Crystal & Space group & System & Functional & Remark & Magnetic moment per atom [μB/atom] \\
\hline
CuOsCa$_{2}$O$_{6}$ & Fm$\bar{3}$m, No. 225 & lattice parameters set to LiOsCa$_{2}$O$_{6}$ values & GGA-PBE & doubtful & 0.15 \\